Relaxed structures from a DFT study of Ni on Ga's site at the Ga core of the Frank partial of vacancy type in GaAs (F-43m)

They can include metastable forms and reference structures, such as a clean host or a free molecule. Learned potentials proposed many of the starting structures, and made any amorphous part.

The defect in the dipole's cell (As308Ga307Ni, charge -2, net moment 1 μB), relaxed in r2SCAN:
616
Lattice="21.3215 -21.2769 -1.8854 20.0624 21.2769 1.9412 0 0 16.0337" pbc="T T T"
As 23.974 -11.871 0.05
Ga 26.295 -11.021 0.027
As 26.305 -8.564 0.032
Ga 21.702 -7.752 0.049
Ga 28.553 -7.553 0.007
As 33.065 -7.447 0.033
Ga 7.863 -6.648 0.045
As 21.707 -5.308 0.047
As 28.53 -5.139 0.013
Ga 24.01 -4.533 0.026
As 7.913 -4.176 0.033
As 35.293 -3.739 0.048
Ga 10.275 -3.621 -0.031
Ga 3.353 -2.962 0.031
As 24.13 -2.102 0.014
Ga 26.434 -1.25 -0.046
As 3.5 -0.476 0.043
As 19.108 -18.349 0.094
Ga 21.491 -17.583 0.095
As 21.584 -15.119 0.074
Ga 23.942 -14.333 0.06
Ga 16.953 -14.095 0.079
As 17.004 -11.632 0.071
Ga 19.348 -10.947 0.065
Ga 12.426 -10.411 0.079
As 19.378 -8.498 0.061
As 12.442 -7.954 0.09
Ga 14.81 -7.394 0.06
Ga 35.271 -6.261 0.052
As 14.843 -4.962 0.061
Ga 17.19 -4.332 0.067
Ga 30.575 -3.766 0.087
Ga 37.642 -2.859 0.053
As 17.243 -1.913 0.092
Ga 19.562 -1.182 0.074
Ga 12.7 -0.597 0.096
As 37.723 -0.362 0.051
As 30.581 0.5 0.109
Ga 14.955 2.117 0.216
As 12.599 1.735 0.869
Ga 29.877 -1.659 1.029
Ga 9.473 7.583 1.788
As 7.361 6.189 1.939
As 14.092 7.658 1.923
As 9.531 10.04 1.879
Ga 11.684 11.349 1.906
Ga 27.46 -14.278 2.035
As 27.476 -11.778 2.04
Ga 29.683 -10.59 2.015
As 29.755 -8.133 2.036
Ga 25.131 -7.791 2.039
As 25.1 -5.356 2.037
Ga 27.358 -4.476 2.04
As 4.506 -3.842 2.033
Ga 6.893 -3.17 2.035
Ga 34.048 -2.966 2.047
As 27.465 -2.054 2.045
Ga 23.033 -1.27 2.045
As 7.173 -0.655 2.024
As 34.068 -0.306 2.045
Ga 4.814 0.316 2.022
As 23.003 1.162 2.047
Ga 25.323 1.918 2.043
As 4.969 2.818 2.011
As 32.187 3.544 2.039
Ga 7.375 3.613 2.017
Ga 34.566 4.047 2.032
As 25.316 4.334 2.025
As 18.54 4.517 2.043
Ga 27.669 4.891 2.029
Ga 20.832 5.29 2.026
As 34.664 6.531 2.016
As 27.729 7.334 2.009
As 20.848 7.732 1.993
Ga 30.102 7.853 2.012
Ga 23.165 8.465 1.998
Ga 16.34 8.581 1.962
As 30.121 10.313 2.001
As 23.189 10.912 1.983
As 16.308 11.022 1.95
Ga 25.529 11.59 1.99
Ga 18.613 11.86 1.964
As 25.562 14.041 1.979
As 18.638 14.316 1.956
Ga 20.977 15.097 1.967
As 21.047 17.558 1.96
As 22.681 -18.41 2.104
Ga 17.934 -17.501 2.098
As 25.12 -15.146 2.068
As 18.061 -15.02 2.083
Ga 20.419 -14.285 2.08
As 20.473 -11.824 2.068
As 13.545 -11.34 2.074
Ga 22.807 -11.055 2.056
Ga 15.896 -10.719 2.076
As 22.824 -8.605 2.053
As 15.92 -8.268 2.075
As 8.955 -7.575 2.057
Ga 18.268 -7.624 2.067
Ga 11.305 -6.97 2.065
Ga 31.91 -6.783 2.062
As 18.295 -5.188 2.071
As 11.32 -4.486 2.07
Ga 20.612 -4.456 2.058
As 31.92 -4.317 2.07
Ga 13.729 -4.118 2.067
As 20.707 -2.021 2.06
As 13.7 -1.722 2.075
Ga 16.078 -1.079 2.08
Ga 38.957 0.445 2.055
Ga 31.898 1.093 2.092
As 16.256 1.314 2.091
Ga 18.528 2.086 2.062
Ga 13.995 5.264 2.127
As 11.57 4.75 2.536
Ni 29.347 -1.47 3.326
As 12.744 1.498 3.385
As 10.849 6.889 3.662
Ga 30.468 -3.441 3.897
Ga 12.896 8.289 3.905
As 12.885 10.721 3.924
As 15.148 14.247 3.944
Ga 26.277 -11.023 4.045
As 26.292 -8.567 4.044
As 12.444 -7.944 4.046
Ga 28.512 -7.503 4.028
As 28.563 -5.106 4.032
Ga 3.354 -2.965 4.03
Ga 19.562 -1.176 4.048
As 3.505 -0.48 4.002
As 30.604 0.307 4.004
Ga 1.166 0.392 3.998
Ga 35.363 0.492 4.031
Ga 21.874 2.001 4.05
Ga 15.042 2.11 4.026
As 8.554 2.615 4.046
As 35.622 3.035 4.037
Ga 3.748 3.654 3.997
As 28.756 4.042 4.039
As 21.921 4.439 4.036
Ga 24.233 5.17 4.04
Ga 17.435 5.341 4.045
As 31.206 6.94 4.028
Ga 33.572 7.474 4.025
As 24.276 7.605 4.001
As 17.441 7.774 3.986
Ga 26.618 8.253 3.991
Ga 19.739 8.577 3.998
As 26.642 10.692 3.989
As 19.75 11.027 3.975
Ga 29.014 11.24 4.003
Ga 15.129 11.772 3.952
Ga 22.077 11.787 3.984
As 22.121 14.245 3.974
Ga 24.473 14.96 3.984
Ga 17.464 15.124 3.957
As 17.506 17.593 3.95
Ga 19.87 18.392 3.959
As 19.977 20.87 3.95
As 19.108 -18.351 4.106
Ga 21.492 -17.588 4.11
As 21.581 -15.124 4.087
Ga 23.936 -14.339 4.076
Ga 16.937 -14.117 4.084
As 23.963 -11.877 4.063
As 16.996 -11.649 4.077
Ga 19.342 -10.955 4.073
Ga 12.432 -10.401 4.063
As 19.376 -8.505 4.071
Ga 21.7 -7.758 4.061
As 33.08 -7.473 4.06
Ga 14.808 -7.376 4.085
Ga 7.856 -6.644 4.061
Ga 35.274 -6.259 4.058
As 21.709 -5.313 4.063
As 14.834 -4.938 4.093
Ga 24.014 -4.541 4.059
Ga 17.186 -4.329 4.075
As 7.897 -4.169 4.064
As 35.285 -3.736 4.058
Ga 37.635 -2.86 4.067
As 24.113 -2.109 4.079
As 17.243 -1.909 4.061
Ga 26.405 -1.241 4.112
Ga 12.702 -0.788 4.133
As 37.721 -0.362 4.057
Ga 8.246 0.113 4.148
As 26.425 1.14 4.061
As 19.567 1.256 4.09
As 15.171 4.503 4.086
Ga 31.129 4.483 4.056
Ga 10.265 -3.646 4.176
Ga 11.029 3.095 4.25
As 10.347 -1.226 4.815
Ga 28.71 1.706 4.764
Ga 9.556 7.346 5.785
As 9.595 9.89 5.829
As 31.799 -4.151 5.941
As 7.349 6.153 5.901
As 13.993 7.527 5.938
Ga 11.689 11.318 5.938
Ga 27.495 -14.3 6.047
As 27.491 -11.795 6.034
Ga 29.715 -10.636 5.951
As 29.773 -8.161 5.991
Ga 25.148 -7.759 6.048
Ga 31.858 -6.672 5.996
Ga 27.419 -4.375 6.035
As 4.469 -3.857 6.043
Ga 4.666 0.338 6.032
Ga 31.925 0.812 6.005
Ga 25.245 1.893 6.047
As 4.952 2.821 6
As 32.15 3.378 6.027
Ga 7.376 3.606 6.018
Ga 34.515 4.001 6.036
As 25.345 4.325 6.031
Ga 27.686 5.009 6.01
Ga 20.816 5.28 6.04
As 34.645 6.495 6.029
As 27.715 7.418 6.009
As 20.86 7.725 5.998
Ga 30.104 7.873 6.025
Ga 16.252 8.513 5.98
Ga 23.174 8.466 6.003
As 30.127 10.328 6.013
As 23.19 10.91 5.99
As 16.283 10.976 5.961
Ga 25.535 11.57 5.998
Ga 18.592 11.837 5.975
As 25.561 14.027 5.992
As 18.628 14.3 5.964
Ga 20.969 15.089 5.973
As 21.045 17.552 5.964
As 22.692 -18.41 6.117
Ga 17.928 -17.5 6.105
As 25.138 -15.147 6.076
As 18.056 -15.019 6.092
Ga 20.414 -14.282 6.087
As 20.474 -11.819 6.078
As 13.53 -11.33 6.08
Ga 22.809 -11.044 6.066
Ga 15.89 -10.74 6.08
As 22.837 -8.589 6.065
As 15.916 -8.294 6.077
As 8.969 -7.582 6.064
Ga 18.261 -7.635 6.075
Ga 11.353 -7.099 6.078
As 25.155 -5.316 6.057
As 18.282 -5.2 6.077
As 11.405 -4.669 6.084
Ga 20.597 -4.466 6.066
Ga 13.741 -4.015 6.1
Ga 6.834 -3.17 6.065
Ga 34.029 -2.961 6.051
As 20.638 -2.032 6.069
As 27.73 -1.963 6.092
As 13.848 -1.57 6.138
Ga 22.953 -1.277 6.059
Ga 16.198 -1.036 6.081
As 6.924 -0.639 6.085
As 34.146 -0.351 6.053
Ga 38.962 0.443 6.062
As 22.954 1.155 6.051
As 16.056 1.367 6.133
Ga 18.393 2.101 6.078
As 18.511 4.529 6.069
Ga 13.9 5.079 6.073
As 12.108 3.437 6.385
Ga 28.622 1.775 7.25
As 10.379 -1.19 7.342
As 10.703 6.87 7.84
Ga 12.834 8.204 7.94
As 12.879 10.66 7.941
Ga 26.29 -11.032 8.044
As 26.296 -8.579 8.047
Ga 28.546 -7.6 8.019
As 33.041 -7.409 8.011
As 28.528 -5.201 8.032
As 7.913 -4.175 8.049
Ga 30.573 -3.854 8.032
Ga 10.275 -3.621 7.985
Ga 3.354 -2.962 8.049
Ga 29.514 -1.705 7.988
Ga 26.346 -1.291 8.013
Ga 8.334 0.209 7.963
Ga 1.163 0.393 8.037
As 30.553 0.472 8.035
As 26.402 1.108 8.035
As 8.586 2.824 8.045
As 35.615 3.031 8.042
Ga 3.768 3.653 8.006
As 28.734 4.077 8.007
As 21.926 4.44 8.039
Ga 31.123 4.443 8.015
Ga 24.235 5.175 8.017
As 31.205 6.912 8.021
Ga 33.562 7.477 8.026
As 24.272 7.608 8.014
As 17.449 7.774 7.982
Ga 26.617 8.244 8.029
Ga 19.745 8.574 7.992
As 26.64 10.684 8.012
As 19.75 11.023 7.981
Ga 29.008 11.237 8.015
Ga 15.113 11.758 7.958
Ga 22.075 11.782 7.991
As 15.143 14.241 7.953
As 22.111 14.238 7.981
Ga 24.46 14.949 7.989
Ga 17.462 15.121 7.966
As 17.51 17.593 7.958
Ga 19.879 18.395 7.967
As 20 20.874 7.959
As 19.105 -18.35 8.111
Ga 21.489 -17.584 8.112
As 21.582 -15.121 8.09
Ga 23.939 -14.337 8.077
Ga 16.937 -14.114 8.096
As 23.97 -11.875 8.066
As 16.995 -11.647 8.088
Ga 19.34 -10.956 8.082
Ga 12.423 -10.417 8.096
As 19.373 -8.507 8.079
As 12.439 -7.959 8.107
Ga 21.696 -7.759 8.069
Ga 14.806 -7.398 8.077
Ga 7.863 -6.646 8.061
Ga 35.263 -6.256 8.063
As 21.702 -5.317 8.069
As 14.838 -4.966 8.078
Ga 24.005 -4.543 8.057
Ga 17.183 -4.334 8.082
As 35.277 -3.737 8.055
Ga 37.632 -2.86 8.07
As 24.061 -2.114 8.068
As 17.223 -1.915 8.102
Ga 19.534 -1.179 8.079
Ga 12.7 -0.597 8.11
As 3.5 -0.475 8.061
As 37.718 -0.363 8.07
Ga 35.361 0.496 8.062
As 19.569 1.252 8.051
Ga 21.874 2.003 8.053
As 15.112 4.521 8.118
Ga 17.391 5.343 8.079
Ga 14.956 2.116 8.232
Ga 10.731 4.368 8.159
As 12.599 1.734 8.886
Ga 9.473 7.584 9.8
As 14.094 7.656 9.945
As 9.532 10.042 9.883
Ga 11.675 11.375 9.912
Ga 29.692 -10.613 10.027
As 29.768 -8.159 10.042
Ga 27.427 -4.369 10.033
As 31.894 -4.268 10.046
As 4.507 -3.842 10.05
As 27.712 -1.943 10.045
As 7.175 -0.655 10.04
Ga 4.815 0.316 10.039
Ga 25.318 1.927 10.048
As 4.97 2.818 10.027
As 32.15 3.447 10.045
Ga 7.376 3.613 10.033
Ga 34.531 4.01 10.045
As 25.303 4.338 10.039
Ga 27.654 4.891 10.034
Ga 20.832 5.291 10.043
As 7.362 6.189 9.953
As 34.645 6.501 10.033
As 27.726 7.332 10.022
As 20.848 7.733 10.01
Ga 30.103 7.84 10.027
Ga 23.164 8.468 10.014
Ga 16.341 8.581 9.98
As 30.12 10.303 10.018
As 23.189 10.913 10
As 16.309 11.022 9.968
Ga 25.53 11.588 10.005
Ga 18.614 11.859 9.983
As 25.562 14.039 9.995
As 18.639 14.315 9.974
Ga 20.977 15.097 9.984
As 21.047 17.557 9.977
As 22.681 -18.411 10.12
Ga 17.931 -17.501 10.114
As 25.119 -15.148 10.084
As 18.059 -15.02 10.1
Ga 20.419 -14.282 10.096
Ga 27.461 -14.284 10.051
As 20.477 -11.819 10.085
As 27.477 -11.786 10.054
As 13.54 -11.35 10.089
Ga 22.815 -11.044 10.073
Ga 15.891 -10.728 10.092
As 22.842 -8.588 10.069
As 15.914 -8.276 10.092
Ga 25.155 -7.758 10.053
As 8.955 -7.576 10.072
Ga 18.262 -7.631 10.084
Ga 11.303 -6.971 10.081
Ga 31.9 -6.767 10.05
As 25.159 -5.312 10.054
As 18.284 -5.194 10.087
As 11.318 -4.486 10.087
Ga 20.599 -4.462 10.073
Ga 13.726 -4.119 10.084
Ga 6.894 -3.169 10.052
Ga 34.06 -2.949 10.061
As 20.645 -2.024 10.073
As 13.696 -1.723 10.092
Ga 22.944 -1.258 10.054
Ga 16.072 -1.079 10.097
As 34.074 -0.322 10.062
Ga 38.953 0.444 10.071
Ga 31.862 0.954 10.059
As 22.992 1.17 10.06
As 16.256 1.312 10.108
Ga 18.527 2.086 10.078
As 18.54 4.517 10.06
Ga 13.996 5.263 10.147
As 11.57 4.753 10.553
As 12.744 1.499 11.403
As 10.847 6.894 11.677
Ga 12.891 8.301 11.918
As 12.877 10.738 11.931
Ga 28.523 -7.576 12.037
As 28.516 -5.187 12.04
Ga 30.56 -3.845 12.04
Ga 3.355 -2.965 12.045
As 24.037 -2.117 12.044
As 3.506 -0.48 12.018
Ga 1.166 0.391 12.014
Ga 15.043 2.108 12.046
Ga 3.748 3.652 12.013
As 31.205 6.911 12.039
Ga 33.566 7.462 12.04
As 24.274 7.607 12.019
As 17.442 7.774 12.004
Ga 26.616 8.253 12.005
Ga 19.74 8.576 12.016
As 26.642 10.692 12.004
As 19.752 11.025 11.993
Ga 29.014 11.238 12.017
Ga 15.126 11.775 11.967
Ga 22.078 11.786 12.002
As 15.142 14.249 11.956
As 22.122 14.245 11.991
Ga 24.474 14.959 12.001
Ga 17.461 15.124 11.973
As 17.502 17.593 11.965
Ga 19.869 18.392 11.975
As 19.974 20.87 11.968
As 19.108 -18.349 12.121
Ga 21.492 -17.587 12.125
As 21.581 -15.123 12.102
Ga 23.937 -14.341 12.091
Ga 16.938 -14.117 12.102
As 23.963 -11.877 12.079
As 16.996 -11.65 12.093
Ga 19.342 -10.957 12.09
Ga 26.278 -11.033 12.059
Ga 12.432 -10.401 12.078
As 26.287 -8.578 12.06
As 19.375 -8.508 12.086
As 12.442 -7.945 12.062
Ga 21.699 -7.761 12.074
Ga 14.806 -7.377 12.101
As 33.063 -7.444 12.07
Ga 7.856 -6.644 12.077
Ga 35.273 -6.263 12.075
As 21.703 -5.32 12.073
As 14.83 -4.939 12.11
Ga 24.006 -4.546 12.056
Ga 17.181 -4.33 12.092
As 7.898 -4.169 12.081
As 35.282 -3.74 12.071
Ga 37.636 -2.859 12.082
As 17.229 -1.91 12.084
Ga 29.5 -1.703 12.125
Ga 26.314 -1.299 12.051
Ga 19.542 -1.174 12.074
As 37.715 -0.361 12.074
As 30.551 0.47 12.088
Ga 35.357 0.498 12.06
As 26.396 1.1 12.059
As 19.563 1.258 12.108
Ga 21.87 2.004 12.066
As 8.555 2.615 12.062
As 35.615 3.034 12.055
As 28.733 4.076 12.065
As 21.919 4.441 12.054
Ga 31.121 4.443 12.067
As 15.173 4.501 12.105
Ga 24.23 5.173 12.059
Ga 17.437 5.34 12.064
Ga 10.265 -3.646 12.194
Ga 12.704 -0.787 12.153
Ga 8.247 0.113 12.165
Ga 11.029 3.097 12.266
As 10.349 -1.226 12.834
Ga 28.614 1.779 12.839
Ga 9.558 7.343 13.804
As 7.349 6.151 13.918
As 13.99 7.531 13.949
As 9.598 9.889 13.851
Ga 11.683 11.336 13.946
Ga 29.718 -10.646 13.977
As 29.775 -8.171 14.023
Ga 27.407 -4.371 14.033
As 27.68 -1.963 13.959
Ga 4.667 0.337 14.048
As 4.952 2.82 14.017
Ga 7.376 3.605 14.035
As 25.346 4.321 14.046
Ga 27.68 5.029 14.047
As 34.645 6.496 14.047
As 27.712 7.433 14.031
As 20.861 7.724 14.017
Ga 30.105 7.871 14.033
Ga 16.251 8.514 13.996
Ga 23.175 8.466 14.023
As 30.128 10.327 14.024
As 23.191 10.91 14.008
As 16.282 10.977 13.976
Ga 25.535 11.57 14.015
Ga 18.592 11.837 13.991
As 25.562 14.027 14.008
As 18.627 14.299 13.979
Ga 20.968 15.088 13.989
As 21.046 17.552 13.979
As 22.692 -18.409 14.133
Ga 17.932 -17.497 14.122
As 25.138 -15.148 14.092
As 18.06 -15.015 14.109
Ga 20.418 -14.28 14.104
Ga 27.495 -14.302 14.065
As 20.476 -11.817 14.095
As 27.491 -11.797 14.052
As 13.534 -11.321 14.096
Ga 22.811 -11.043 14.084
Ga 15.894 -10.734 14.096
As 22.839 -8.588 14.079
As 15.919 -8.289 14.093
Ga 25.15 -7.76 14.066
As 8.969 -7.582 14.079
Ga 18.263 -7.632 14.09
Ga 11.354 -7.098 14.095
Ga 31.881 -6.73 14.07
As 25.149 -5.317 14.059
As 18.283 -5.198 14.091
As 11.406 -4.669 14.101
Ga 20.598 -4.465 14.078
As 31.855 -4.216 14.083
Ga 13.741 -4.015 14.118
As 4.469 -3.857 14.059
Ga 6.835 -3.171 14.082
Ga 34.062 -2.96 14.078
As 20.642 -2.031 14.083
Ga 22.958 -1.277 14.07
Ga 16.2 -1.037 14.109
As 6.924 -0.639 14.101
As 34.143 -0.35 14.08
Ga 38.963 0.444 14.079
Ga 31.929 0.819 14.109
As 22.951 1.155 14.068
Ga 25.242 1.887 14.05
Ga 18.395 2.101 14.098
As 32.151 3.381 14.063
Ga 34.518 4.003 14.06
As 18.512 4.528 14.088
Ga 13.898 5.082 14.087
Ga 20.817 5.279 14.061
As 13.85 -1.57 14.16
As 16.058 1.366 14.152
As 12.108 3.438 14.401
Ga 28.643 1.774 15.321
As 10.379 -1.19 15.361
As 10.702 6.87 15.861
As 12.875 10.665 15.95
Ga 8.333 0.209 15.981
As 26.409 1.134 16.05
Ga 3.768 3.653 16.022
As 28.746 4.092 16.032
Ga 31.132 4.475 16.041
Ga 24.24 5.168 16.038
As 31.208 6.936 16.036
Ga 33.568 7.488 16.043
As 24.274 7.603 16.032
As 17.448 7.775 15.998
Ga 12.832 8.207 15.95
Ga 19.744 8.574 16.009
As 26.639 10.688 16.031
As 19.75 11.023 15.997
Ga 29.009 11.237 16.028
Ga 15.112 11.757 15.973
Ga 22.075 11.782 16.008
As 15.143 14.24 15.969
As 22.111 14.238 15.998
Ga 24.46 14.949 16.005
Ga 17.462 15.121 15.98
As 17.512 17.592 15.972
Ga 19.88 18.395 15.981
As 20.001 20.874 15.974
Ga 1.164 0.393 16.053
Ga 35.366 0.496 16.101
As 19.574 1.25 16.072
Ga 21.88 1.999 16.075
As 8.586 2.824 16.062
As 35.621 3.036 16.063
As 21.93 4.436 16.06
As 15.11 4.522 16.132
Ga 17.39 5.344 16.096
Ga 26.616 8.249 16.053
Ga 10.73 4.366 16.176
